AlScN2 (space group R3m) by PBE -> density 3.281 g/cm³, mean distance to the nearest neighbour 1.961 Å, lattice constant a 3.277 Å, lattice constant c 16.32 Å, mean distance from the Al site to its 4 nearest neighbours 1.964 Å
Sn2AuCo5 (space group Amm2) by PBEsol -> density 11.36 g/cm³, mean distance to the nearest neighbour 2.527 Å, lattice constant a 4.245 Å, lattice constant b 5.559 Å, lattice constant c 9.035 Å, mean distance from the Co site to its 12 nearest neighbours 2.659 Å
In2BAl2N5 (space group R3m) by PBE -> density 5.128 g/cm³, mean distance to the nearest neighbour 1.845 Å, lattice constant a 3.203 Å, lattice constant c 39.84 Å, mean distance from the B site to its 4 nearest neighbours 1.816 Å
Ba2PNbO6 (space group P4/mmm) by PBE -> density 5.892 g/cm³, mean distance to the nearest neighbour 2.176 Å, lattice constant a 4.076 Å, lattice constant c 8.391 Å, mean distance from the P site to its 6 nearest neighbours 2.098 Å
B20 ruthenium monosilicide, -1.5% biaxial strain in the (001) plane by PBEsol -> density 8.426 g/cm³, mean distance to the nearest neighbour 2.374 Å, shortest distance from Ru to its first shell of neighbours 2.374 Å, longest distance from Ru to its first shell of neighbours 2.873 Å, strain normal to the (001) plane 1.750 %; vs experiment: unstrained RuSi (FeSi type, P213): density = 8.25 g/cm³
As4S3Te3 (space group R3m) by PBE+D3(BJ) -> density 5.579 g/cm³, mean distance to the nearest neighbour 2.691 Å, lattice constant a 3.821 Å, lattice constant c 54.98 Å, mean distance from the As site to its 6 nearest neighbours 2.710 Å
CuBiSrS3 (space group Cmcm) by PBEsol -> density 5.756 g/cm³, mean distance to the nearest neighbour 2.536 Å, lattice constant a 3.953 Å, lattice constant b 12.81 Å, lattice constant c 10.40 Å, mean distance from the Bi site to its 6 nearest neighbours 2.792 Å
ZrSnCa2O6 (space group Fm-3m) by r2SCAN -> density 4.781 g/cm³, mean distance to the nearest neighbour 2.190 Å, lattice constant a 8.125 Å, mean distance from the Ca site to its 12 nearest neighbours 2.873 Å